Computed values

Crystal & System & Theory & Remark & Result \\
\hline
a 3-atom Pt cluster on hydroxylated monoclinic HfO2(-111), with 2.3 terminal OH and 2.3 bridging OH per nm² & lowest heaped or upright form & r2SCAN+rVV10 & - & d_min(Pt-Pt) in the cluster 2.42 Å; shortest adsorbate–O(surface) distance 2.12 Å; net Bader charge of the cluster -0.17 e; net spin magnetization of the cluster by Hirshfeld partitioning 0.0 μB; binding energy of the cluster to the surface, relative to the free cluster in the same frozen geometry (positive if bound) 4.82 eV \\
Pt_6 on β-Si₃N₄(101̄0) (4.5 NH₂ nm⁻² and 4.5 NH nm⁻²) & lowest in energy among the heaped or upright isomers & r2SCAN+rVV10 & an atom lies within the surface & d_min(Pt-Pt) in the cluster 2.48 Å; shortest adsorbate–N(surface) distance 2.09 Å; net Bader charge of the cluster -0.68 e; net spin magnetization of the cluster by Hirshfeld partitioning 0.0 μB; binding energy of the cluster to the surface, relative to the free cluster in the same frozen geometry (positive if bound) 7.65 eV \\